When PbBiPO6 (P312) is calculated with SevenNet-0 (machine-learned potential) (remark: without LO-TO splitting), the highest-frequency Γ mode without LO–TO splitting is 672 cm-1. We ran MACE-MPA-0 (machine-learned potential) on SnInAu2 (Pmmn) (orthorhombic Pmmn starting cell) (remark: without LO-TO splitting) and found that its highest-frequency Γ mode without LO–TO splitting is 160 cm-1. When WCdN2 (P6_3/mmc) is calculated with HSE06 (remark: without LO-TO splitting), the highest-frequency Γ mode without LO–TO splitting is 719 cm-1. We ran MACE-MPA-0 (machine-learned potential) on K4NiPdSe4 (C2/m) (remark: without LO-TO splitting) and found that its highest-frequency Γ mode without LO–TO splitting is 261 cm-1. We ran PBEsol on NiRu2Mo (P4/mmm) (remark: without LO-TO splitting) and found that its highest-frequency Γ mode without LO–TO splitting is 225 cm-1. When Pt6CrNb (P-6m2) is calculated with MACE-MPA-0 (machine-learned potential) (remark: without LO-TO splitting), the highest-frequency Γ mode without LO–TO splitting is 173 cm-1. We ran r2SCAN on In6CuCo5 (Cmmm) (remark: doubtful; without LO-TO splitting) and found that its highest-frequency Γ mode without LO–TO splitting is 209 cm-1. We ran MACE-MPA-0 (machine-learned potential) on CrTa2Ba3O9 (P-3m1) (remark: without LO-TO splitting) and found that its highest-frequency Γ mode without LO–TO splitting is 634 cm-1.